Mo₃TiTe₈ (Pmm2), neutral Te vacancy (V(Te)) (site 2 of 4), 24 atoms per supercell by r2SCAN+rVV10 → mean radial displacement of the defect's first coordination shell (positive outward) -0.049 Å, maximum host-atom displacement Δr_max 0.063 Å
Zn₃Hg₄MgS₈ (P3m1), neutral Hg vacancy (V(Hg)) (site 4 of 4), 48 atoms per supercell by r2SCAN meta-GGA → mean radial displacement of the defect's first coordination shell (positive outward) -0.214 Å, maximum host-atom displacement Δr_max 0.274 Å
In₄NAs₃ (Amm2), neutral As vacancy (V(As)) (site 2 of 2), 32 atoms per supercell by r2SCAN meta-GGA → mean radial displacement of the defect's first coordination shell (positive outward) -0.285 Å, maximum host-atom displacement Δr_max 0.574 Å
YAuSi (P63mc), neutral Y vacancy, 24-atom cell by r2SCAN meta-GGA → mean radial displacement of the defect's first coordination shell (positive outward) -0.020 Å, maximum host-atom displacement Δr_max 0.086 Å
K₂SCl₆ (Fm3̄m), neutral Cl vacancy (V(Cl)), 36 atoms per supercell by r2SCAN meta-GGA → mean radial displacement of the defect's first coordination shell (positive outward) -0.229 Å, maximum host-atom displacement Δr_max 0.231 Å
AgPt₂Se₄ (P2/m), neutral Ag vacancy (V(Ag)), 28 atoms per supercell by r2SCAN meta-GGA → mean radial displacement of the defect's first coordination shell (positive outward) -0.029 Å, maximum host-atom displacement Δr_max 0.164 Å
LuRhSn (P31m), neutral Rh-on-Sn antisite, 27-atom cell by r2SCAN meta-GGA (remark: doubtful: the result may have an error that comes from the set-up or the analysis) → mean radial displacement of the defect's first coordination shell (positive outward) 0.092 Å
V₃TiC₂Ge₂ (P3m1), neutral Ge-on-vanadium antisite defect (Ge(V)) (site 2 of 3), 32 atoms per supercell by r2SCAN meta-GGA → mean radial displacement of the defect's first coordination shell (positive outward) 0.021 Å, maximum host-atom displacement Δr_max 0.076 Å
Al₆Cu₃Sr₂ (P31m), neutral Cu vacancy (V(Cu)), 33 atoms per supercell by r2SCAN meta-GGA → mean radial displacement of the defect's first coordination shell (positive outward) 0.113 Å, maximum host-atom displacement Δr_max 0.473 Å
VTi₄ZrN₆ (P1), neutral Ti vacancy (Vac(Ti)) (site 3 of 4), 36 atoms per supercell by r2SCAN meta-GGA → mean radial displacement of the defect's first coordination shell (positive outward) 0.069 Å, maximum host-atom displacement Δr_max 0.148 Å
ScCaSe₂ (P4/nmm), neutral Sc-on-Se antisite defect (Sc(Se)) (next to 1 Ca and 5 Sc), 32 atoms per supercell by r2SCAN meta-GGA → mean radial displacement of the defect's first coordination shell (positive outward) 0.035 Å, maximum host-atom displacement Δr_max 0.752 Å
Ca2CoPt3Si4 (P-4m2), neutral Co-on-Pt antisite (5-fold site), 30-atom cell by r2SCAN meta-GGA → mean radial displacement of the defect's first coordination shell (positive outward) -0.171 Å, maximum host-atom displacement Δr_max 0.193 Å